Q: What does HSE06 on r²SCAN geometries give for an O atom (bonded to 1 In, 1 Ga and 2 Zn; 3.29 Å from the defect) at interstitial H (charge +1; as a hydroxyl; nearest metals Zn at 2.3 Å, Ga at 2.4 Å, Zn at 2.8 Å, Zn at 2.9 Å and Zn at 3.1 Å) in underdense amorphous InGaZnO4 of density 5.53 g/cm³ (remark: such values missed their lab check; a learned potential made the glass; the sign means little, as η is near 1)?
A: The nuclear quadrupole coupling constant C_Q of ¹⁷O is 2.81 MHz.